Calculated properties

We ran r2SCAN meta-GGA on a Pt_Au center in L10 AuCu (1 in 16) and found that its DOS within ~0.4 eV of E_F is 0.262 states/eV per atom.

We ran r2SCAN meta-GGA on a two-dimensional (2D) nanosheet of KOsOBr4 and found that its DOS within ~0.4 eV of E_F is 0.628 states/eV per atom.

We ran r2SCAN+rVV10 on the (001) surface of PbO2 (C2/m) (8.4 Å film) and found that its γ_surf is 1.05 J m-2.

When TaW4S9Te (R3m) is calculated with r2SCAN+rVV10, the DOS within ~0.4 eV of E_F is 0.155 states/eV per atom.

We ran vdW-DF3-opt1 on Sc8Si4TeSe3 (R-3m) (remark: doubtful: it includes the strain energy of another functional's geometry) and found that its mixing enthalpy with respect to R-3m Sc2SiTe and R-3m Sc2SiSe is 13.38 meV per atom.

When Y4Al5Zn (Amm2) is calculated with PET-MAD-S 1.6 (machine-learned potential), the average volume per atom is 22.5 Å3/atom.

When ZrSnGeSiO8 (Pm) is calculated with MACE-MPA-0 (machine-learned potential), the elastic-constant Debye temperature T_D is 664.2 K.

We ran MS1 on a (101)-oriented surface of Sc5ZrIn4 (P4/mmm) (9.7 Å film) (remark: doubtful: it includes the strain energy of another functional's geometry) and found that its γ_surf is 1.38 J m-2.

We ran HSE03 on a (110)-oriented surface of Al2SiSe (I-42d) (10.1 Å film) (remark: doubtful: it includes the strain energy of another functional's geometry) and found that its γ_surf is 0.75 J m-2.

When Pb6SeS3Te2 (C2) is calculated with HSE06 hybrid DFT, the average volume per atom is 29.7 Å3/atom.

When a neutral Vac_Cr center (next to 4 Cr and 4 Fe) in Cr2FeAl (F-43m) (32-atom cell) is calculated with r2SCAN meta-GGA (remark: doubtful), the DOS within ~0.4 eV of E_F is 0.687 states/eV per atom, the DOS spin polarization near E_F is -72.50 %, the net spin magnetisation per cell is 13.93 μ_B and the maximum site-projected spin moment is 3.085 μ_B.

We ran HSE06 hybrid DFT on a neutral Vac_Al center (site 1 of 3) in Al7P4Sb3 (R3) (42-atom cell, from the pure elements) (remark: doubtful: it includes the strain energy of another functional's geometry) and found that its E_form is 5.54 eV.

When a Zn_Ni center (site 3 of 4) in Fe2Pt5Ni7 (P4/mmm) (14.3% Zn) is calculated with HISS, the DOS within ~0.4 eV of E_F is 0.299 states/eV per atom, the DOS spin polarization near E_F is -35.56 %, the net spin magnetisation per cell is 14.55 μ_B and the maximum site-projected spin moment is 3.489 μ_B.

When Co3Si2 (P-3m1) is calculated with mBEEF, the DOS within ~0.4 eV of E_F is 0.351 states/eV per atom.

We ran r2SCAN meta-GGA on AsP3 (R3) and found that its average volume per atom is 20.7 Å3/atom.

When a Ca_Ag center in orthorhombic AgAlO2 (1 in 8) is calculated with DFT (PBEsol), the substitution energy E_sub is -4.91 eV.

We ran HSE06 hybrid DFT on a neutral Sn_W center in W2Sn2S7Se (Cm) (36-atom cell) and found that its DOS within ~0.4 eV of E_F is 0.194 states/eV per atom.

We ran r2SCAN meta-GGA on the (10-10) surface of Ta2PtAl3 (P63/mmc) (8.9 Å film) and found that its γ_surf is 2.15 J m-2.

We ran HISS on the (100) surface of Zr2AgAl2 (P4/mbm) (9.9 Å film) and found that its work function Φ is 3.85 eV.

We ran DFT (PBEsol) on VCrFe (P4/nmm) and found that its net spin moment is 0.46 μ_B/atom.

When a neutral Cu_W center (14-fold site) in WCu4 (Pm) (30-atom cell, Cu-rich) is calculated with r2SCAN+D3(BJ)-ATM (remark: doubtful: it includes the strain energy of another functional's geometry), the E_form is 0.94 eV.

When NbAu2 (P6/mmm) is calculated with r2SCAN-L, the DOS within ~0.4 eV of E_F is 0.384 states/eV per atom.

When a neutral Vac_Cs center in CsNa2CuO2 (I4/mmm) (30-atom cell) is calculated with HSE06 hybrid DFT, the calculated largest energy gap near the Fermi level is 2.834 eV, the calculated HOMO-LUMO gap is 0.000 eV, the net spin magnetisation per cell is 1 μ_B and the maximum site-projected spin moment is 0.103 μ_B.

We ran r2SCAN+SOC on the (010) surface of Au2Ag7Ga2 (C2/m) (12.0 Å film) and found that its DOS within ~0.2 eV of E_F is 0.328 states/eV per atom.